First-principles data

La2IrB10 (Pbam) / r²SCAN / bulk modulus B 195 GPa
Dy2Cu2In (P4/mbm) / r²SCAN / bulk modulus B 80 GPa
Y3Mg3Ag2 (P-62m) / r²SCAN / bulk modulus B 54 GPa
Ba6Bi2AsN (P21/c) / r2SCAN+rVV10 / bulk modulus B 32 GPa
V3W4Mo (P4/mmm) / r²SCAN / bulk modulus B 270 GPa
Er2Ni2In (Cmmm) / r²SCAN / bulk modulus B 89 GPa
Ba2LaSe3 (P-3m1) / r2SCAN+rVV10 / bulk modulus B 51 GPa
Ba3In2Sb4 (Pnnm) / r2SCAN+rVV10 / bulk modulus B 33 GPa
In2CrTiF8 (P-1) / r2SCAN+U+rVV10 / bulk modulus B 42 GPa
Pd7Pt2 (P-31m) / r²SCAN / bulk modulus B 201 GPa
MnCrTe3 (R-3) / r2SCAN+rVV10 / bulk modulus B 57 GPa
Li2CdSiO4 (Pmn21) / r²SCAN / bulk modulus B 90 GPa
La2Ni2In (Pbam) / r²SCAN / bulk modulus B 66 GPa
BaCrP2O7 (P-1) / r2SCAN+U / bulk modulus B 60 GPa
Ca2MnO3(PO4) (Cm) / r2SCAN+U / bulk modulus B 74 GPa
Ta4InC2As (P-6m2) / r²SCAN / bulk modulus B 199 GPa
CaRh2O4 (Fd-3m) / r²SCAN / bulk modulus B 175 GPa
Ba2Au4AlGe3 (P-4m2) / r²SCAN / bulk modulus B 73 GPa
AgAlCr4Se8 (F-43m) / r²SCAN / bulk modulus B 76 GPa
La2RhIrAs2O2 (P-4m2) / r²SCAN / bulk modulus B 105 GPa
MoRh4Pt4 (I4/mmm) / r²SCAN / bulk modulus B 284 GPa
SrHg2 (P6/mmm) / r²SCAN / bulk modulus B 37 GPa
Sc6RhBi2 (P-62m) / r²SCAN / bulk modulus B 74 GPa
SrAgSi2 (Cmcm) / r²SCAN / bulk modulus B 70 GPa
Mg3Au2Zn7 (R-3m) / r²SCAN / bulk modulus B 88 GPa
CaZn2Sb2 (P-3m1) / r2SCAN+rVV10 / bulk modulus B 52 GPa
Cs2B6H6 (Fm-3m) / r²SCAN / bulk modulus B 14 GPa
YHf2Zn6 (P6/mmm) / r²SCAN / bulk modulus B 104 GPa
ScMg2Bi (P4/mmm) / r²SCAN / bulk modulus B 49 GPa
Ca5TaN5 (Pbcm) / r²SCAN / bulk modulus B 94 GPa
La6YAg2 (C2/m) / r²SCAN / bulk modulus B 34 GPa
Sr3Mn2ZrO9 (P-3m1) / r2SCAN+U / bulk modulus B 177 GPa